free-standing Hf$_{0.5}$Zr$_{0.5}$O$_{2}$ slab (parent phase: tetragonal P42/nmc, orientation: (101), cation layers: 6), indexed on a 3.6 × 3.6 × 5.2 Å cell, Hf and Zr in alternate planes, with 2 H2O taken up on each face, doped with 2 Gd for Hf and 1 O vacancy per 45 Å² cell, dopants in the second cation layer at the face with the higher vacuum level before doping; r²SCAN+rVV10 (remark: not checked against measurements; includes a lasting rearrangement of the host; includes a move of the O vacancy to the surface); mean effective coordination number (ECoN) of Gd: 7.45; mean gadolinium bond length ⟨d⟩: 2.349 Å; average q$_{Bader}$(Gd): 2.13 e; nearest-neighbor Gd–Gd distance: 3.61 Å; smallest separation between gadolinium and a vacant oxygen site: 4.03 Å; avg. bond-vector change (far from dopants): 0.03 Å